ZrCu4Cd in F-43m by hybrid DFT (HSE06) (remark: without LO-TO splitting) -> highest phonon wavenumber at q = 0 (without LO–TO splitting) 298 cm^-1
TaSi4C5 in P3m1 by PET-MAD-S 1.6 (machine-learned potential) (remark: without LO-TO splitting) -> highest phonon wavenumber at q = 0 (without LO–TO splitting) 877 cm^-1
Ni2AgSn in F-43m by PET-OMat-S (machine-learned potential) (remark: without LO-TO splitting) -> highest phonon wavenumber at q = 0 (without LO–TO splitting) 188 cm^-1
C20H20F6O4PS12 in P-1, P = 1.5 GPa by rVV10 (remark: without LO-TO splitting) -> highest phonon wavenumber at q = 0 (without LO–TO splitting) 3100 cm^-1
V4PbC2As in P-6m2 by PET-OMat-S (machine-learned potential) (remark: without LO-TO splitting) -> highest phonon wavenumber at q = 0 (without LO–TO splitting) 629 cm^-1
VMnFeSn in F-43m by DFT (PBEsol) (remark: without LO-TO splitting) -> highest phonon wavenumber at q = 0 (without LO–TO splitting) 289 cm^-1
CoAgSn6 in R-3 by DFT (PBEsol) (remark: without LO-TO splitting) -> highest phonon wavenumber at q = 0 (without LO–TO splitting) 255 cm^-1
C6H4S4 in P21/c, at 3 GPa by PET-MAD-S 1.6+D3(BJ) (machine-learned potential) (remark: without LO-TO splitting) -> highest phonon wavenumber at q = 0 (without LO–TO splitting) 3257 cm^-1
C2H4Sb4 in Cc, P = 1.5 GPa by PET-MAD-S 1.6+D3(BJ) (machine-learned potential) (remark: without LO-TO splitting) -> highest phonon wavenumber at q = 0 (without LO–TO splitting) 3043 cm^-1
MnAgIn2Te4 in I-42m by DFT (PBEsol) (remark: without LO-TO splitting) -> highest phonon wavenumber at q = 0 (without LO–TO splitting) 201 cm^-1
Co6Al5Si in Cmmm by SevenNet-l3i5 (machine-learned potential) (remark: without LO-TO splitting) -> highest phonon wavenumber at q = 0 (without LO–TO splitting) 365 cm^-1
Ni2CuSn4 in R-3m by MACE-MPA-0 (machine-learned potential) (remark: without LO-TO splitting) -> highest phonon wavenumber at q = 0 (without LO–TO splitting) 191 cm^-1
Sr4BaO5 in I4/m by DFT (r2SCAN) (remark: without LO-TO splitting) -> highest phonon wavenumber at q = 0 (without LO–TO splitting) 362 cm^-1
WIr2Ga in P4/mmm by MACE-MPA-0 (machine-learned potential) (remark: without LO-TO splitting) -> highest phonon wavenumber at q = 0 (without LO–TO splitting) 173 cm^-1
Be5STe4 in Imm2 by PET-OMat-S+D3(BJ) (machine-learned potential) (remark: without LO-TO splitting) -> highest phonon wavenumber at q = 0 (without LO–TO splitting) 569 cm^-1
MoSn4C5 in P3m1 by PET-OMat-S (machine-learned potential) (remark: without LO-TO splitting) -> highest phonon wavenumber at q = 0 (without LO–TO splitting) 636 cm^-1